NaScIn₂Cl₆ [R3, #146], mercury atom occupying an indium lattice site (site 2 of 2), 1 out of 8
functional: r2SCAN
cell length a: 7.372 Å
lattice parameter c: 17.25 Å
average distance from the dopant site to its 6 nearest neighbors: 3.158 Å
change in cell volume per atom: -1.272 %

TaCo₃(0001) slab [P6₃/mmc, #194], 4.1 Å slab
functional: PBEsol+DMFT
maximum dynamically screened moment of a d shell in the paramagnetic state: 0.451 Bohr magnetons
maximum instantaneous local moment of a d shell: 1.497 Bohr magnetons
QP mass enhancement: 1.774

Ba₃HfTi₂O₉ [P-3m1, #164], antimony atom occupying a titanium lattice site, 1 out of 6
functional: PET-OMat-S+D3(BJ) (machine-learned potential)
substitution energy: 5.00 eV

TlCoBiCl6 [P312], (11-20) surface, 13.4 Å film
functional: HSE06
E_vac − E_VBM: 7.48 eV

wurtzite gallium(III) nitride, gold atom occupying a gallium lattice site, doped with 5.56% gold
functional: r2SCAN
total spin moment per cell: 2 Bohr magnetons
maximum local spin moment: 0.493 Bohr magnetons

Sc₂HfP₂ [P4/mbm, #127]
functional: PBEsol
density of states within about 0.4 eV of the Fermi energy: 0.683 states/eV per atom

Y₃Sc₅N₈ [C2/m, #12], neutral copper interstitial, 32-atom cell, chemical potentials of the pure elements
functional: SevenNet-0 (machine-learned potential)
formation energy E_f: 4.03 eV

TiCo₃Al₂ [P4/mmm, #123]
functional: MACE-MPA-0 (machine-learned potential)
bulk modulus B: 173 GPa